First-principles data

At the r2SCAN with HSE06 band edges level, a Ba dopant on a K site in K$_3$MnCrO$_8$ in R3m (site 3a at 0 0 0.19, in equilibrium with the phases into which the crystal would decompose) (remark: further charges may be stable; Its formation energy is below zero at every Fermi level, so either the crystal takes up this defect in bulk, or a competing phase that would limit it isn't listed) shows a defect formation energy with E$_F$ halfway between the VBM and CBM of -0.60 eV.
According to DFT (r2SCAN), the (100) facet of Y$_2$OS$_2$ in P2$_1$/c (S-terminated, with Y beneath, from the bulk band edges) has an electron affinity of 2.3 eV.
At the hybrid DFT (HSE06) level, Zr on Hf's site in orthorhombic-I HfO2 in Pbca shows a transition level ε(-/0) measured from the VBM of 5.68 eV and a transition level ε(-/0) measured down from the CBM of 0.29 eV.
At the hybrid DFT (HSE06) level, the (100) facet of Rb$_4$P$_2$S$_6$·6H$_2$O in P2$_1$/c (terminated by a half layer of H, with H, O, H, O, H, a half layer of H and Rb beneath, from the bulk band edges) shows an ionization potential (IP) of 5.0 eV.